MnAl6 (Cmcm), Li substituting for Mn, 1 in 4 | optB88-vdW (remark: doubtful: it includes the strain energy of another functional's geometry) | substitution energy 1.87 eV
In2Rh (Fm-3m), (110) surface plane, d_slab = 11.1 Å | mBEEF | density of states within about 0.2 eV of the Fermi level 0.505 states/eV per atom
Zn3PdSr4 (Pmm2), point defect v(Zn)^0 (site 3 of 3), relative to the pure elements, supercell of 32 atoms | hybrid DFT (HSE06) (remark: doubtful: it includes the strain energy of another functional's geometry) | formation energy 0.65 eV
Au2RhY (I-4m2), (100) surface plane, d_slab = 6.2 Å | DFT (r2SCAN) | mean distance to the nearest neighbour 2.851 Å | distance between the film's outermost nuclei 4.357 Å | shortest distance between two atoms 2.780 Å
Rh2LaSi2 (I4/mmm) | N12 (remark: doubtful: it includes the strain energy of another functional's geometry) | formation energy -1.19 eV per atom
Be2SnPbSb4 (I-4) | WC | density of states within about 0.4 eV of the Fermi level 0.132 states/eV per atom
ZnBeS2 (Pna2_1), point defect Sb(Zn), substitution level 1/8 | DFT (r2SCAN) | lattice constant a 6.283 Å | lattice constant b 7.365 Å | lattice constant c 6.018 Å | mean distance from the doped site to its 4 nearest neighbours 2.721 Å | change in volume per atom 3.469 %
Ti6Ir7Al16 (Fm-3m), Ta substituting for Ti, 1 in 6 | optB88-vdW (remark: doubtful: it includes the strain energy of another functional's geometry) | substitution energy 0.30 eV